First-principles data

m-zirconium dioxide, tantalum at the zirconium position neighboring interstitial hydrogen (Ta$_\text{Zr}$–H$_\text{i}$), charge -1, spin 1/2, about C1 symmetry, nucleus: H with 1 Ta at 1.81 Å and 1 Zr at 2.18 Å, part of the defect, 1.81 Å from the atom with the most spin; r2SCAN on HSE06 geometries; A$_{iso}$(¹H) -23.9 MHz; ¹H anisotropic hyperfine constant b (A∥ = a + 2b) 6.44 MHz; integrated spin magnetization in the atom's Voronoi volume 0.003 electrons
Ru(10-10) with 4.4 F per nm² on its terrace, etch step *RuO + *F → RuOF(g) (the Ru is an adatom, and takes F from the terrace), 0.92 nm² cell; RPBE//r2SCAN+rVV10 (remark: not checked against measurements; its electronic state is in doubt; r2SCAN+rVV10's magnetism here may be an artefact); reaction energy to the adsorbed products, before desorption 0.10 eV; E(adsorbed product, lowest form found) − E(reactant state) -0.58 eV
decomposition of surface-bound CH$_{3}$CH(CH$_{3}$)OH to surface-bound CH$_{3}$CH(CH$_{3}$)O and H on Mo(110) with 4.5 coadsorbed N(CH$_{3}$)$_{2}$ per nm², 1.12 nm² cell; rev-vdW-DF2 (remark: the layer rearranges into a higher form than its reference, and a lower one may exist); O-H bond length in the transition state (breaking bond) 1.19 Å; modulus of the imaginary harmonic frequency of the transition structure on a rigid slab 1156 1/cm; net QTAIM charge on the adsorbate in the transition state -0.40 e; ZPVE correction to the forward barrier height -0.15 eV
bare, unpassivated (1-102) surface of the α polymorph of Al$_{2}$O$_{3}$, S atom (bonded to H and C, and to Al of the surface; donating an H bond to O) of intact adsorbed EtSH, coverage 0.82 per nm²; PBEsol ΔSCF on r2SCAN+rVV10 geometries (remark: not checked against measurements; at best metastable, as a reacted form is lower); S 2p3/2 core-level shift relative to S bonded to H and C in gas-phase ethanethiol -0.42 eV
monoclinic HfO2 in P21/c, Sn on Hf's site next to interstitial Li, charge 0, spin 1/2, about C1 symmetry, nucleus: O with 3 Hf at 2.11 to 2.24 Å and 1 Sn at 2.20 Å, 2.2 Å from the atom with the most spin; HSE06 (remark: this charge is never the stable one); isotropic ¹⁷O HFCC -68.4 MHz; A$_{dip}$(¹⁷O) (A∥ = A$_{iso}$ + 2A_dip) -7.87 MHz; C$_{Q}$(¹⁷O) -1.76 MHz; nuclear quadrupole coupling asymmetry η 0.27; integrated spin magnetization in the atom's Voronoi volume 0.061 electrons; N$_{s}$↑ − N$_{s}$↓ in the atom's PAW sphere 0.007 electrons
polar Pca2_1 HfO$_{2}$(001) slab between the Ti faces of two TiN(111) electrodes shorted together, 10 cation planes thick, rock-salt TiN strained to fit the film, abrupt single-domain model, polarization counted from cubic fluorite; PBEsol on r2SCAN+rVV10 geometries (remark: not checked against measurements); E$_{z}$ in the film (+z along the out-of-plane polarization) 0.4 MV/cm
bixbyite In2O3 in Ia-3, Be on In's site, charge 0, spin 1/2, on the In site with 6 O at a mean 2.19 Å, about C1 symmetry, nucleus: Be with 3 O at 1.60 to 1.66 Å, part of the defect, 2.99 Å from the atom with the most spin; HSE06 (remark: a lower, rearranged state exists); ⁹Be isotropic hyperfine interaction constant a 0.47 MHz; ⁹Be dipolar HFC constant A$_{dip}$ (A∥ = A$_{iso}$ + 2A_dip) -0.37 MHz; quadrupole interaction constant eQV_zz/h for ⁹Be 1.99 MHz; nuclear quadrupole coupling asymmetry η 0.18; integrated spin magnetization in the atom's Voronoi volume -0.003 electrons; PAW-sphere p spin population of the atom -0.001 electrons
cubic Rh (rhodium metal) in No. 225, indium atoms randomly occupying rhodium lattice sites, 12.0 per 100 lattice sites, atoms at rest, averaged over directions; PBEsol + Kubo-Greenwood; ρ$_{res}$ 42.1 μΩ·cm; ρ$_{res}$/c (c = defect concentration) 3.5 μΩ cm per % of sites
β-Si3N4 in P63/m, Al on Si's site next to Al on Si's site, charge -1, spin 1/2, about Cs symmetry, nucleus: Si with 4 N at 1.69 to 1.75 Å, 4.32 Å from the atom with the most spin, mean of 2 alike; DD-PBE0 on HSE06 geometries; integrated spin magnetization in the atom's Voronoi volume 0.000 electrons
surface reaction cyclo[CH$_{2}$CH$_{2}$CH$_{2}$CHCH]* -> cyclo[CH$_{2}$CH$_{2}$CHCHCH]* + H* on Si-terminated ZrSi$_{2}$(021) (cell setting with c < a < b); harmonic transition-state theory on optB88-vdW//rev-vdW-DF2 (remark: the same calculation in rev-vdW-DF2 missed its lab check on barriers); 200 °C forward rate constant, log10(k/s⁻¹) 2.8; 300 °C forward rate constant, log10(k/s⁻¹) 4.6; 400 °C forward rate constant, log10(k/s⁻¹) 6.0; log10(k$_{rev}$/s⁻¹) at 300 °C, per site at unit coverages 3.4; log₁₀ of the surface reaction probability per collision from the gas phase at 300 °C -2.6
cubic GaSb (gallium antimonide) in No. 216, substitutional Cd on the Ga site at the Sb-core 30° Shockley partial, Burgers vector 1/6⟨112⟩, line along ⟨110⟩, glide plane (111), core structure: glide set, with its core atoms paired along the line, one defect per 17.3 Å of line; dielectric-dependent r2SCAN hybrid on r2SCAN geometries (remark: the same calculation in r2SCAN missed its lab check in Si; includes the potential of a charged line, which depends on the cell; an electronic state is unsure); binding energy to the dislocation in charge state -1 (positive = attractive) 0.43 eV
O vacancy with added H near the amorphous La$_{2}$O$_{3}$/amorphous SiO$_{2}$ interface, 0.5 Å into the amorphous La2O3 from interface 1; HSE06 (remark: one site in one model; a metastable level; the passivant doesn't stay bonded at the defect; a nearby site is lower; a lower state of another sort isn't counted; includes a wider rearrangement of the stack; an unsure charge correction; this method missed its lab check); Fermi level above the amorphous La$_{2}$O$_{3}$ VBM at which charge states +3 and +2 have equal formation energy 1.67 eV
transition state for the gas-phase ligand-exchange reaction Mo(CH$_{3}$)$_{3}$Cl$_{2}$ + Al(CH$_{3}$)$_{3}$ → Mo(CH$_{3}$)$_{4}$Cl + Al(CH$_{3}$)$_{2}$Cl, doublet path; ωB97X-D3(BJ); Al···Cl separation in the nascent bond 2.42 Å; forming-bond Al-Cl Mayer BO 0.39
amorphous phase of In-Ga-Zn-O with 2:3:1 cation stoichiometry, O atom (bonded to 3 Ga; 3.62 Å from the defect) at an O vacancy holding one H (charge +1; as H on metal; the missing O was bonded to 1 In, 2 Ga and 1 Zn; nearest metals Ga at 2.0 Å, Zn at 2.1 Å, In at 2.3 Å, Ga at 2.4 Å and Ga at 3.4 Å); r2SCAN (remark: not checked against measurements; a learned potential made the glass; includes a lasting rearrangement of the glass; without the cell's charged background, about 0.2 eV higher per unit of positive charge; with the core hole its sign may differ); O 1s BE shift (initial state only) vs. mean O BE of the defect-free film 0.19 eV; initial-state oxygen 1s core-electron binding energy minus that of the same atom without the defect 0.20 eV
reaction IrCl3* + Si* → IrCl2* + SiCl* on Si-terminated IrSi(011) (axes b < a < c) precovered with 7.6 Si per nm², 1.57 nm² cell; RPBE//rev-vdW-DF2 (remark: an adsorbed state may be short-lived; it may split as it lands; the surface itself rearranges); E$_{a}$ relative to separately adsorbed reactants 0.70 eV
monoclinic InGaZnO$_{4}$ (IGZO) in No. 10, lithium at the zinc position neighboring tungsten at the indium position (LiZn–WIn), Ga and Zn ordered in rows, charge +1, spin 1/2, on the In site with 6 O at a mean 2.19 Å, about C1 symmetry, nucleus: O with 1 W at 2.00 Å, 1 Zn at 2.06 Å and 2 In at 2.22 to 2.24 Å, 2.0 Å from the atom with the most spin; r2SCAN on HSE06 geometries (remark: sensitive to the k-mesh); C$_{Q}$(¹⁷O) -0.81 MHz; integrated spin magnetization in the atom's Voronoi volume 0.047 electrons
W on Zn's site with added H near the interface of amorphous HfO2 on amorphous InGaZn4O7, 0.3 Å into the amorphous HfO2 from interface 1; HISS (remark: one site in one model; includes a wider rearrangement of the stack; the passivant doesn't stay bonded at the defect; not checked against measurements); H binding energy at fixed charge state q = +4 (free-atom reference, positive = bound) 2.26 eV; energy released on binding a free H atom, with the Fermi level at the valence-band maximum of amorphous InGaZn$_{4}$O$_{7}$ 5.39 eV; binding energy of H relative to a free H atom (positive if bound), Fermi level at midgap of amorphous InGaZn$_{4}$O$_{7}$ 3.70 eV; E$_{bind}$ of H (isolated-atom reference, positive = stable against loss of the atom), E$_{F}$ at the amorphous InGaZn$_{4}$O$_{7}$ CBM 2.21 eV
α-quartz silicon dioxide in No. 154, carbon at the silicon position neighboring an oxygen monovacancy (CSi–VO), net spin 1 μB at charge +1 and 0 μB at charge 0, in a metastable form at charge +1; HISS + one-dimensional multiphonon theory with HSE06 coupling (remark: one charge is never the lowest (negative U); one vibration describes it poorly; from an extrapolated curve; near or past the s-wave limit, so it only shows fast capture; such values missed their lab check badly, and real capture can be far faster); direct multiphonon hole capture cross-section at room temperature, charge state 0 2e-14 cm²
planar-constrained hexagonal h-ZnO doped with Al on 8.33% of cation sites and charge-balanced by 4.17% cation vacancies, stress-free, one quasi-random Zn42Al4O48 cell; r2SCAN+rVV10; Zn effective coordination number 4.4; mean bond distance of Zn to its bonded neighbours 2.017 Å; Al effective coordination number 4.5; mean bond distance of Al to its bonded neighbours 1.846 Å; O effective coordination number 4.2; mean bond distance of O to its bonded neighbours 1.994 Å
fluorinated wurtzite ZnO(10-10), with 11.9 F per nm², ligand transfer F* + TaCl5 → Cl* + TaFCl4, which hands Cl to a top Zn atom (originally bonded to 4 F and 1 O), 1.34 nm² cell; r2SCAN+rVV10 (remark: the surface is metastable, as it has a lower form); atomic charge of the reacting F atom at the transition state from Bader analysis -0.70 e; atomic charge of the reacting Ta atom at the transition state from Bader analysis 2.70 e; atomic charge of the reacting Cl atom at the transition state from Bader analysis -0.60 e
4H-SiC in P63mc, B on Si's site next to F on C's site, 4H polytype, charge +1, spin 1/2, on the hexagonal site of Si and the quasi-cubic site of C, about C1 symmetry, nucleus: Si with 4 C at 1.88 to 1.89 Å, 2.9 Å from the atom with the most spin; HSE06 (remark: this charge is never the stable one; rough, as it's sensitive to the k-mesh; the isotropic part lacks core polarization); Fermi-contact hyperfine coupling a for silicon-29 -50.1 MHz; anisotropic HF interaction constant b for ²⁹Si (defined by A∥ = a + 2b) -2.14 MHz
the reaction AlH3(N(CH3)3)* → AlH3* + N(CH3)3* on Al/Ni-terminated NiAl(110) precovered with 0.6 iPr-amd per nm², 1.64 nm² cell, iPr-amd: N,N'-diisopropylacetamidinate; RPBE//rev-vdW-DF2 (remark: only an estimate, as no saddle converged); activation energy from the adsorbed reactant 0.69 eV; transition-state energy relative to the gas-phase reactant -0.26 eV
Cl-covered Au(111) at a coverage of 13.7 Cl atoms/nm², starting from the clean surface, removal of one surface atom as AuCl(g), 0.87 nm² cell; rev-vdW-DF2//r2SCAN+rVV10 (remark: not checked against measurements; a rebuilt layer, which a real surface needn't reach; an upper bound); E$_{removal}$ (easiest site found, any ligands from the surface) 2.60 eV
GaN (gallium(III) nitride), interstitial tungsten (W$_\text{i}$), charge +2, spin 1, about Cs symmetry, nucleus: Ga with 4 N at 1.90 to 2.00 Å, 2.84 Å from the atom with the most spin, mean of 2 alike; r2SCAN on HSE06 geometries (remark: the isotropic part lacks core polarization; in a test radical the isotropic part was over 25% off the all-electron value); ⁶⁹Ga isotropic hyperfine coupling 35.8 MHz; dipolar hyperfine coupling T(⁶⁹Ga) (A∥ = A$_{iso}$ + 2T) 2.20 MHz
rutile titania, aluminum at the titanium position neighboring interstitial hydrogen (Al$_\text{Ti}$–H$_\text{i}$), charge -1, spin 1/2, about C1 symmetry; r2SCAN on HSE06 geometries; summed spin population Σρ(Al) 0.00 electrons; summed spin population Σρ(H) 0.00 electrons; summed spin population Σρ(O) 0.01 electrons; summed spin population Σρ(Ti) 0.99 electrons
amorphous phase of In-Ga-Zn-O with 2:1:2 cation stoichiometry, H atom (neighbours In at 1.75 Å (which has 5 O); nearest O at 2.57 and 2.79 Å) at an O vacancy holding two H (charge +2; as one H on metal and a hydroxyl; the missing O was bonded to 2 In and 1 Zn; nearest metals In at 1.8 Å, Zn at 2.5 Å, Zn at 2.7 Å, In at 2.8 Å and Zn at 3.2 Å); r2SCAN (remark: such values missed their lab check, which had only other elements; a learned potential made the glass; the structure isn't a minimum in HSE06; includes a lasting rearrangement of the glass); electric quadrupole coupling constant C_Q of the ²H nucleus 0.055 MHz; asymmetry parameter of the nuclear quadrupole interaction 0.14
diffusion of the pair of substitutional As and a vacancy on Si sites along the Σ5 (310)[001] symmetric tilt grain boundary in fluorite NiSi2; PBEsol (remark: not checked against measurements); energy change on moving the defect from bulk NiSi$_{2}$ to the boundary (negative if energetically favourable) -0.37 eV
hexagonal MoC (molybdenum monocarbide) in No. 187, V_Mo–F complex, F next to 5 Mo and 4 C, host C displaced off the lattice sites; r2SCAN (remark: rough, from a coarse k-mesh); Ω$_{rel}$ 1.4 Å³
Ge4SeS3 in P-1, O on Se's site, an ordered alloy; r2SCAN+rVV10 with HSE06 band edges (remark: a charge may not be stable); (0/2−) defect level above the top of the valence band 1.57 eV; (0/2−) defect level below the bottom of the conduction band 0.05 eV
H/Ge(110) (H-capped everywhere but the reacting site), band of the scissor of BH2 bonded to two Ge (one mode per cell) at the reacting site after the step B2H6(g) → BH3* + BH3(g) (at two bonded surface atoms (bare Ge and bare Ge)), 1.4 nm² cell; rev-vdW-DF2 (remark: not checked against measurements; the product may have lower forms); absolute IR intensity A per cell (E-field perpendicular to the surface) 32 km/mol
a shorted capacitor of wurtzite AlN (0001) between Pt(111) electrodes, 8 cation planes thick, fcc Pt strained to fit the film, abrupt single-domain model, with 1 N removed and 1 O added for each outermost cation at its top interface, polarized away from the top interface; HSE06 band edges on the r2SCAN+rVV10 line-up (remark: this method missed its lab check; an electrode reconstructed); φ$_{Bn}$ at the interface where P points from the electrode into the film 2.87 eV; E$_{C}$ − E$_{F}$ at the interface that the polarisation points towards 3.57 eV; p-type SBH (polarization away from the interface) 2.82 eV; p-type Schottky barrier with polarisation pointing towards the interface 2.12 eV
commensurately strained Al$_{0.25}$Ga$_{0.75}$N on (0001) GaN, Ga atom (bonded to 3 N at 1.96 to 2.00 Å; 1.9 Å from the defect's centre; 3.5 Å into the Al0.25Ga0.75N from the interface at the N face (000-1) of GaN) at an N vacancy (charge 0; spin moment 1 μB; 4.1 Å into the Al0.25Ga0.75N from the interface at the N face (000-1) of GaN) in a stack; PBEsol ΔSCF on HSE06 geometries (remark: atoms' shifts narrowly missed their lab check; one small model of the interface; the alloy is an ordered stand-in; the mean of any spin-split line; includes this model's interface dipole); Ga 2p core-level shift relative to the mean binding energy inside defect-free GaN -0.22 eV